First-principles data

Q: What does r2SCAN+rVV10 give for Ir replacing Si (Ir_Si) (site 1 of 2) in keatite (silica) [P4₃2₁2] (1 of 12 replaced) (remark: doubtful)?
A: The substitution energy is 9.3 eV.

Task: estimate the LDA result for W at a substitutional site (W_Ag) in silver (1 of 27 replaced) (remark: doubtful).
Answer: density of states within about 0.4 eV of the Fermi level 0.481 states/eV per atom

Task: estimate the r2SCAN+SOC result for Au2Cu13 [P-1].
Answer: density of states within about 0.4 eV of the Fermi level 0.285 states/eV per atom

Q: What does r2SCAN+SOC give for Sb substituting for S in Ti2S3 [R-3] (1 in 18)?
A: The density of states within about 0.4 eV of the Fermi level is 0.601 states/eV per atom.

Task: estimate the r²SCAN result for a neutral Cr antisite on the Sc site (Cr_Sc) in ScWCr₄ [F-43m] (24-atom supercell, elemental reference states).
Answer: defect formation energy 1.0 eV

Q: What does HSE06 give for the (110) surface of LiHTe [Pmc21] (3.7 Å film)?
A: The electron affinity is 1.9 eV.

Task: estimate the HSE06 result for Se replacing Te (Se_Te) (4-fold site) in Rh₃Te₈ [R-3] (1 of 24 replaced) (remark: doubtful: it includes the strain energy of another functional's geometry).
Answer: substitution energy 0.3 eV

Task: estimate the rev-vdW-DF2 result for a neutral H interstitial (Hᵢ) in Hf₆CN [P-31c] (32-atom supercell, elemental reference states) (remark: doubtful: it includes the strain energy of another functional's geometry).
Answer: defect formation energy -0.7 eV

Q: What does optB88-vdW give for a neutral K-on-Au antisite in KNa2Au3P2 [R-3m] (32-atom cell, from the pure elements) (remark: doubtful: it includes the strain energy of another functional's geometry)?
A: The defect formation energy is 1.3 eV.

Q: What does HSE06 give for the (100) surface of Sr₂Ti₂Bi₂OF₂ [I4/mmm] (film 6.1 angstroms in thickness) (remark: doubtful: this k-mesh is coarse for a metal)?
A: The work function is 2.7 eV.

Task: estimate the HSE06 result for the (10-10) surface of ScMnGe [P-62m] (film 16.9 angstroms in thickness).
Answer: theoretical band gap 0.0 eV

Q: What does PBEsol give for the (100) surface of CsSbF4 [C2] (7.5 Å film)?
A: The theoretical smallest direct gap is 4.391 eV.

Q: What does r²SCAN give for Pd replacing Pt (Pd_Pt) (12-fold site) in CrPt₅As [P4/mmm] (1 of 20 replaced)?
A: The density of states within about 0.4 eV of the Fermi level is 0.634 states/eV per atom, the spin polarisation near the Fermi level is 62.45 %, the net spin moment of the cell is 13.42 μB and the largest spin moment on one atom is 3.282 μB.

Q: What does optB88-vdW give for Ba₂MgAg₇ [P-4m2]?
A: The density of states within about 0.4 eV of the Fermi level is 0.400 states/eV per atom.

Q: What does PBEsol give for a thin (110)-oriented layer of Au₂Al (thickness ~8 Å, Ga replacing the outermost Al atoms)?
A: The mean distance to the nearest neighbour is 2.555 Å, the height between the outermost atoms is 6.770 Å and the distance from a replaced site to the nearest atom of the rest of the film is 2.586 Å.

Task: estimate the LDA result for CaAl4 [Fmmm].
Answer: density of states within about 0.4 eV of the Fermi level 0.362 states/eV per atom